{"compound": "hexagonal CoIr3Ge2", "space_group": "P-6m2, #187", "method": "BEEF-vdW", "electronic DOS in a window of about ±0.2 eV centered on the Fermi energy [states/eV per atom]": 0.653}
{"compound": "tetragonal W5TaNi2", "space_group": "P-4m2, #115", "method": "HSEsol", "electronic DOS in a window of about ±0.2 eV centered on the Fermi energy [states/eV per atom]": 0.734}